DFT results

La5RuIn2 (Pbam, no. 55) / DFT-r2SCAN / ε_1 at 633 nm -0.12 / imaginary permittivity ε″ at 633 nm 20
Y3RhPt2Al2Sn (Amm2, no. 38) / DFT-r2SCAN / ε_1 at 633 nm 3.6 / imaginary permittivity ε″ at 633 nm 17
ZrSnS2 (R-3m) / DFT-r2SCAN / ε_1 at 633 nm -1.8 / imaginary permittivity ε″ at 633 nm 6.6
Pd3Au3InAl2 (P-62m, no. 189) / DFT-r2SCAN / ε_1 at 633 nm -8.3 / imaginary permittivity ε″ at 633 nm 18
full-Heusler YPd2Pb / DFT-r2SCAN / ε_1 at 633 nm -9.6 / imaginary permittivity ε″ at 633 nm 11
Au2NbGa (P4/mmm, no. 123) / DFT-r2SCAN / ε_1 at 633 nm -3.2 / imaginary permittivity ε″ at 633 nm 23
RuZn3 (I4/mmm) / DFT-r2SCAN / ε_1 at 633 nm 2.1 / imaginary permittivity ε″ at 633 nm 17
Ba2Sn3Ge2 (C2/m, no. 12) / DFT-r2SCAN / ε_1 at 633 nm 5.9 / imaginary permittivity ε″ at 633 nm 19
Ba2ZnTaO6 (Fm-3m, no. 225) / DFT-r2SCAN / ε_1 at 633 nm 0.97 / imaginary permittivity ε″ at 633 nm 0.29
tetragonal CeC2 / DFT-r2SCAN / ε_1 at 633 nm -5.0 / imaginary permittivity ε″ at 633 nm 7.6
PdCuAl2 (P4/mmm, no. 123) / DFT-r2SCAN / ε_1 at 633 nm -2.0 / imaginary permittivity ε″ at 633 nm 22
Ti2MoRu (P4/mmm, no. 123) / DFT-r2SCAN / ε_1 at 633 nm 3.4 / imaginary permittivity ε″ at 633 nm 26
Sc4Ge3 (I-43d, no. 220) / DFT-r2SCAN / ε_1 at 633 nm 4.8 / imaginary permittivity ε″ at 633 nm 18
La3YNi8 (R3m) / DFT-r2SCAN / ε_1 at 633 nm 3.0 / imaginary permittivity ε″ at 633 nm 25
VWIr3 (P-1, no. 2) / DFT-r2SCAN / ε_1 at 633 nm 2.5 / imaginary permittivity ε″ at 633 nm 39
ScCuGa5 (P4/mmm) / DFT-r2SCAN / ε_1 at 633 nm -8.3 / imaginary permittivity ε″ at 633 nm 32